DFT results

Fd-3m La2Hf2O7(110) on Fm-3m Au(111) by r2SCAN+rVV10 (remark: an idealized interface; this method failed its lab check) => inverse areal capacitance of the interface with ions held fixed 6.4 m²/F, ΔEOT (frozen ions) 2.2 angstrom
PdHg(101) on a LiH(100) substrate by r2SCAN+rVV10 with HSE06 band edges (remark: this method failed a lab check: a barrier's change between two metals on one substrate) => Ec − EF at the interface 1.91 eV, EF − Ev at the interface 2.06 eV
substitutional P on the Si site at the TiC(111)/4H-SiC(0001) interface, 3.05×10¹⁴ per cm² by HSE06 (remark: a lone dopant may differ; an idealized interface; the same calculation in r2SCAN failed its lab check on Si and Ge) => change in n-type Schottky barrier height (doped − undoped) -0.39 eV
In0.8125Ga0.1875As/In0.6875Al0.3125P on InP(001) by HSE06 + SOC => conduction band discontinuity ΔEc (positive if higher in In₀.₆₈₇₅Al₀.₃₁₂₅P) 0.842 eV, valence band discontinuity ΔEv (positive if higher in In₀.₈₁₂₅Ga₀.₁₈₇₅As) 0.571 eV, calculated band gap Eg of In₀.₈₁₂₅Ga₀.₁₈₇₅As 0.421 eV, calculated band gap Eg of In₀.₆₈₇₅Al₀.₃₁₂₅P 1.835 eV
β-Al1.25In0.5Ga0.25O3/β-(Al0.25Ga0.75)2O3 heterojunction on a (2̄01) β-(Al0.25Ga0.75)2O3 substrate by a dielectric-dependent hybrid + SOC => conduction band discontinuity ΔEc (positive if higher in β-(Al0.25Ga0.75)2O3) -0.185 eV, calculated band gap Eg of β-Al₁.₂₅In₀.₅Ga₀.₂₅O₃ 5.565 eV, calculated band gap Eg of β-(Al0.25Ga0.75)2O3 5.554 eV
Pa-3 FeS2(100) on I4/mmm Ca2ZnN2(001) by r2SCAN+rVV10 with HSE06 band edges => valence band discontinuity ΔEv (positive if higher in FeS₂) -1.64 eV, conduction band discontinuity ΔEc (positive if higher in FeS₂) -1.00 eV
Ni₃P(110)/As₂Se₃(010) interface by r2SCAN+rVV10 => shortest nearest-neighbour distance across the interface 2.31 angstrom, interfacial dipole energy 0.05 eV
WIr/AlGaN₂(101̄0) contact by r2SCAN with HSE06 band edges (remark: this method failed its lab check) => Ec − EF at the interface 1.42 eV, EF − Ev at the interface 2.76 eV